Task: estimate the GGA-PBE result for HfWVC₃ (space group P3̄m1, #164) (P-3m1 order with 33% unlike pairs).
Answer: ΔEf -0.4 eV atom⁻¹